First-principles data

Compound, Space group, Theory, Density ρ [g/cm^3], Energy relative to competing phases [meV/atom], Cohesion energy [eV atom⁻¹], expt.
BaZn3O4, I4/mcm, r²SCAN, 4.90, 245, 3.93, -
orthorhombic tellurium hexafluoride, -, r²SCAN+rVV10, 4.17, -575, 3.34, TeF6 (phase not stated): density = 4 g/cm³ (82 K)